First-principles data

crystal & system & functional & remark & result \\
\hline
reduced-density amorphous InGaZnO$_4$ (ρ = 5.24 g cm⁻³) & O atom (neighbours Ga at 1.83 Å (which has 2 O), Zn at 1.87 Å (3 O), Zn at 1.98 Å (4 O); 2.76 Å from the defect) at an O vacancy holding one H (charge 0; as H on metal; the missing O was bonded to 2 Ga and 1 Zn; nearest metals Ga at 2.1 Å, Ga at 2.5 Å, Zn at 2.7 Å, Ga at 3.4 Å and In at 3.4 Å) & HSE06 on r²SCAN geometries & a learned potential made the glass; this form is never the stable one in HSE06 & s-like net spin within the atom's PAW radius 0.008 electrons; n$_p$↑ − n$_p$↓ within the atomic PAW sphere 0.085 electrons \\
amorphous Ga-Zn oxide (Ga:Zn = 2:1) & Zn atom (neighbours O at 1.96, 1.98, 2.01 and 2.05 Å; nearest metal Ga at 2.71 Å; 6.53 Å from the defect) at an O vacancy holding one H (charge 0; as H on metal; the missing O was bonded to 2 Ga and 1 Zn; nearest metals Ga at 1.6 Å, Zn at 1.8 Å, Ga at 3.0 Å, Zn at 3.3 Å and Ga at 3.4 Å) & LAK on r²SCAN geometries & a learned potential made the glass; this form is never the stable one in HSE06 & s-like net spin within the atom's PAW radius 0.001 electrons; n$_p$↑ − n$_p$↓ within the atomic PAW sphere 0.000 electrons; d spin density integrated over the atom's PAW sphere 0.002 electrons \\